{"formula": "W3MoS2Se6", "sg": "Cm", "case": "Ta substituting for W (next to 6 Se), 1 in 6", "xc": "vdW-DF-cx", "computed largest spacing between adjacent energy levels near the Fermi level [eV]": 0.659, "computed gap between the highest occupied and lowest unoccupied levels [eV]": 0.000}